DFT results

formula  system  method  remark  ⁷¹Ga quadrupolar coupling constant C_Q [MHz]
a-InGaZnO4  Ga atom (bonded to 4 O; 3.51 Å from the defect) at an O vacancy (charge +2; the missing O was bonded to 2 In and 1 Zn; nearest metals In at 1.9 Å, In at 2.3 Å, Zn at 2.4 Å, Ga at 3.4 Å and Ga at 3.5 Å)  HSE06 on r²SCAN geometries  such values missed their lab check; a learned potential made the glass; includes a lasting rearrangement of the glass; the sign means little, as η is near 1  -13.7